Calculated properties

Task: estimate the HSE06 on r2SCAN geometries result for an H atom (neighbours Ga at 1.57 Å (which has 3 O), Zn at 1.87 Å (2 O); nearest O at 2.83 and 2.83 Å; H at 2.24 Å) at an O vacancy holding two H (charge 0; as two H on metals; the missing O was bonded to 2 Ga and 1 Zn; nearest metals Zn at 1.7 Å, Ga at 2.0 Å, Ga at 2.7 Å, Zn at 2.8 Å and Zn at 3.5 Å) in low-density a-InGaZnO₄ (ρ = 5.24 g/cm³) (remark: such values missed their lab check, which had only other elements; a learned potential made the glass; includes a lasting rearrangement of the glass).
Answer: electric quadrupole coupling constant C_Q of the ²H nucleus 0.078 MHz and quadrupole asymmetry parameter η 0.25

Task: estimate the HSE06 on r2SCAN geometries result for an H atom (of a hydroxyl; nearest O at 0.967 and 2.74 Å; its O has Zn at 1.94 Å (which has 4 O), Zn at 2.14 Å (5 O), Zn at 2.16 Å (4 O)) at interstitial H (charge +1; as a hydroxyl; nearest metals Zn at 2.5 Å, Zn at 2.6 Å, Zn at 2.6 Å, Zn at 2.9 Å and Zn at 3.0 Å) in amorphous In-Ga-Zn oxide (In:Ga:Zn = 1:1:2) (remark: such values missed their lab check, which had only other elements; a learned potential made the glass; includes a lasting rearrangement of the glass).
Answer: electric quadrupole coupling constant C_Q of the ²H nucleus 0.301 MHz and quadrupole asymmetry parameter η 0.03

Task: estimate the HSE06 on r2SCAN geometries result for an H atom (of a hydroxyl; nearest O at 0.995 and 1.67 Å; its O has Zn at 2.10 Å (which has 4 O), In at 2.19 Å (6 O), In at 2.19 Å (5 O)) at interstitial H (charge -1; as a hydroxyl; nearest metals In at 2.6 Å, Zn at 2.7 Å, In at 2.7 Å, In at 2.7 Å and In at 2.8 Å) in amorphous In-Ga-Zn oxide (In:Ga:Zn = 2:1:2) (remark: such values missed their lab check, which had only other elements; a learned potential made the glass; it may ionize in a larger cell; metals trap two of the electrons, and in HSE06 such forms are almost never as stable as charge +1; includes a lasting rearrangement of the glass).
Answer: electric quadrupole coupling constant C_Q of the ²H nucleus 0.201 MHz and quadrupole asymmetry parameter η 0.07

Task: estimate the LAK on r2SCAN geometries result for an H atom (neighbours Ga at 1.56 Å (which has 3 O); nearest O at 2.61 and 2.61 Å) at interstitial H (charge -1; as H on metal; nearest metals Ga at 1.6 Å, Zn at 2.6 Å, Zn at 2.9 Å, Zn at 3.0 Å and Zn at 3.0 Å) in amorphous 1:1:4 indium-gallium-zinc oxide (remark: such values missed their lab check, which had only other elements; a learned potential made the glass; usually not the lowest form at this charge).
Answer: electric quadrupole coupling constant C_Q of the ²H nucleus 0.075 MHz and quadrupole asymmetry parameter η 0.00